Formula, System, Method, Remark, Ground-state q_Bader(Rh) [e], Bader charge of Rh with the core hole (hole charge included) [e]
clean Rh(111) surface, "surface Rh atom (bonded to 9 Rh, and to C and Ga of the adsorbate; 0.2 Å above the adsorbate-free surface's top heavy atom) beside reacted GaMe3 (split into CH3Ga (on Rh) and 2 × CH3 (on Rh)), adsorption density 1.01 nm⁻²", r2SCAN on r2SCAN+rVV10 geometries, other products may be lower, -0.03, -0.13